Computed values

copper aluminum telluride (Cu$_3$AlTe$_4$) (space group P$\bar{4}$3m) was studied in HSEsol, where its near-Fermi-level density of states (DOS, window half-width ≈ 0.4 eV) equals 0.403 states/eV per atom.